DFT results

We ran HSE06 on Rh3Ir [Pm-3m] (+3% [001] uniaxial strain) and found that its volume is 13.8 Å³ per atom.

When SrAg2Se2 [P-3m1] is calculated with PBEsol, the volume is 23.7 Å³ per atom.

When BiSbTe3 [C2/m] is calculated with r2SCAN+D3(BJ), the volume is 34.5 Å³ per atom.

When Ga3NAs2 [Imm2] is calculated with PET-OMAD-S (machine-learned potential), the volume is 18.2 Å³ per atom.

We ran PBEsol on LaZr2Ir2 [I4/mmm] and found that its volume is 22.2 Å³ per atom.

When ZnGa4P4S [R3m] is calculated with r2SCAN+SOC, the volume is 20.2 Å³ per atom.

When In4GaAs3Sb2 [R3m] (under 6 GPa) is calculated with rev-vdW-DF2, the volume is 27.6 Å³ per atom.

We ran PBEsol on Ag5In [P2/m] and found that its volume is 17.4 Å³ per atom.